Calculated properties

compound  symmetry  system  experiment  method  remark  result
Na2BeGeSeS3  P1, No. 1  -  -  HSE06  -  calculated electronic band gap 3.72 eV
W2VMoC4  R3m, No. 160  same cell size and shape as Ti2VMoC4  -  HSE06  -  N(E) within ~0.2 eV of EF 0.463 states/eV per atom
Na2TaBiO6  R3, No. 146  +0.8% (0001) biaxial strain  -  r²SCAN  -  min. optical phonon freq. at Γ (imag. as negative) 16.36 cm^-1; average high-frequency dielectric constant 5.158; long-wavelength index of refraction (isotropic average) 2.271; optical anisotropy Δn (ne − no) 0.014
Ti3VC2  R-3m, No. 166  same cell size and shape as Ti3TaC2  -  HSE06  -  calculated electronic band gap 0.00 eV
Cu2ZnCl4  P-42m, No. 111  -  -  PET-OMat-S (machine-learned potential)  -  ΔEf -0.87 eV atom⁻¹
Sc2OSeF2  R-3m, No. 166  -  -  r2SCAN+rVV10  -  calculated electronic band gap 1.89 eV
PtSeO4  I-4  -  -  WC  doubtful: it includes the strain energy of another functional's geometry  ΔEf -0.35 eV atom⁻¹
Ba4SeTe3  Pmmm, No. 47  -  -  GGA-PBEsol  doubtful  average electron effective mass 0.36 mₑ
Ag3PS4  I-42m  -  -  TM  -  average electron effective mass 0.22 mₑ
Ti2PdPtGe2  P-4m2  -  -  r2SCAN+SOC  -  cell volume per atom 17.4 Å^3/atom
K4LiI5  R-3m, No. 166  -  -  GGA-PBEsol  -  θD from the mean sound velocity 127.2 K
CoPt3  C2/m, No. 12  -  CoPt3 (Cu3Au type, Pm-3m): ordered moment 1.64 μB (for Co, atomically ordered)  mBEEF  doubtful: the run may have ended in a false, metastable or unconverged electronic or spin state  N(E) within ~0.2 eV of EF 0.955 states/eV per atom; mean Fermi speed 3.777 10⁵ m/s; spin polarization ratio near the Fermi energy -22.72 %; maximum local spin moment 2.223 μB
RuPt  P4/mmm, No. 123  -  -  SevenNet-0 (machine-learned potential)  -  cell volume per atom 14.8 Å^3/atom
MoRu2Ni  P-6m2, No. 187  at p = 3 GPa  -  r²SCAN  -  ρ0λ within the basal plane 5.422 10⁻¹⁶ Ω m²; bulk resistivity × MFP, c direction 6.554 10⁻¹⁶ Ω m²
Au2Ag3  R-3m, No. 166  -  -  EAM (force field)  -  min. optical phonon freq. at Γ (imag. as negative) 32.21 cm^-1
Ta3VW2C3  P3m1, No. 156  -  -  PET-OMat-S (machine-learned potential)  without LO-TO splitting  highest phonon wavenumber at q = 0 (without LO–TO splitting) 657 cm^-1
BeZnTe2  P-4m2  +1.6% uniaxial strain along [110]  -  r²SCAN  -  cell volume per atom 25.7 Å^3/atom
ScAlGe  P-62m, No. 189  -  -  PET-OMat-S (machine-learned potential)  -  ΔEf -0.53 eV atom⁻¹
YSc2AlO6  R3, No. 146  -  -  r²SCAN  -  density ρ 4.047 g/cm^3; avg. NN distance rNN 1.999 Å; lattice parameter a 5.370 Å; unit-cell parameter c 14.87 Å; Sc–neighbour distance averaged over the 6 closest atoms 2.136 Å; Al–neighbour distance averaged over the 6 closest atoms 1.966 Å
Ta6Nb  R-3  -  -  HSE06  -  calculated electronic band gap 0.00 eV
Sc2PdAu  P4/mmm, No. 123  -  -  GGA-PBEsol  without LO-TO splitting  highest phonon wavenumber at q = 0 (without LO–TO splitting) 265 cm^-1
FeCoSn4  I422, No. 97  -  -  GGA-PBEsol  -  N(E) within ~0.4 eV of EF 0.774 states/eV per atom; spin polarization ratio near the Fermi energy -29.89 %; maximum local spin moment 1.266 μB
K3Cu3Sb2  R-3m, No. 166  -  -  PET-OMAD-S (machine-learned potential)  -  second-order elastic constant C44 13.11 GPa; Poisson's ratio from the Hill-averaged bulk and shear moduli 0.295; polycrystalline longitudinal sound velocity 2.884 km/s; aggregate shear-wave velocity VS 1.555 km/s; θD from the mean sound velocity 172.2 K
cubic KTaO3  -  -1.2% uniaxial deformation along [001]  -  r²SCAN  doubtful: two programs disagree under PBEsol  min. optical phonon freq. at Γ (imag. as negative) -76.79 cm^-1